DFT results

With rev-vdW-DF2, we obtain for the reaction TiF4* + Al* → TiF3* + AlF* on Al-terminated γ-TiAl(110) precovered with 17.5 Al per nm² (1.37 nm² cell) (remark: the barrier may be too low, as DFT didn't follow the whole path) a transition-state Ti–F bond length for the bond being broken of 2.67 angstrom, a fluorine-aluminum distance in the activated complex (bond being formed) of 2.25 angstrom, an imaginary frequency of the transition state (magnitude, rigid slab) of 191 1/cm, a Bader charge on the adsorbate in the transition state (net) of -1.50 e and a ZPVE correction to the forward barrier height of -0.03 eV.